Computed values

- orthorhombic LaAuS2 (Pbcm), Cl_{S} (5-fold site), 1/16 substitution: DFT (PBEsol) substitution energy E_sub 0.3 eV
- orthorhombic KNaPdSe2 (Cmc2_1), Fe_{Pd}, 1/6 substitution: PET-OMat-S (machine-learned potential) substitution energy E_sub 0.9 eV
- triclinic In2Al4As3Sb3 (P1), Sn_{As} (next to 3 Al and 1 In), 1/6 substitution: MS2 (remark: doubtful: it includes the strain energy of another functional's geometry) substitution energy E_sub 1.6 eV
- trigonal KInBr3 (P-3), Sr_{K} (9-fold site), 1/8 substitution: r2SCAN+D3(BJ)-ATM (remark: doubtful: it includes the strain energy of another functional's geometry) substitution energy E_sub -0.8 eV
- delafossite AgInO2 (R-3m), P substituting for In, 1 in 7: PET-OMat-S+D3(BJ) (machine-learned potential) substitution energy E_sub 1.1 eV
- In7P6Sb (Cm), Cd substituting for In (site 5 of 7), 1 in 21: hybrid DFT (HSE06) substitution energy E_sub 0.3 eV
- trigonal Ni5AuCu2In4 (P3m1), Ag_{Cu} (next to 3 Au, 5 In and 6 Ni), 1/6 substitution: AM05 (remark: doubtful: it includes the strain energy of another functional's geometry) substitution energy E_sub 0.2 eV
- SrPtCu4 (P-6m2), Eu substituting for Sr, 1 in 6: PET-OMat-S (machine-learned potential) substitution energy E_sub -0.4 eV
- trigonal Hf2VC3 (P-3m1), B_{C} (next to 3 Hf and 3 V), 1/12 substitution: LAK (remark: doubtful: it includes the strain energy of another functional's geometry) substitution energy E_sub 0.6 eV
- infinite-layer CaCuO2, Ga_{Cu}, 1/8 substitution: DFT (PBEsol) substitution energy E_sub -1.8 eV
- cubic Pd3In (Pm-3m), Fe_{In}, 1/8 substitution: DFT (r2SCAN) substitution energy E_sub 1.4 eV
- B11 TiAu, Ga_{Ti}, 1/16 substitution: MACE-MPA-0 (machine-learned potential) substitution energy E_sub 0.6 eV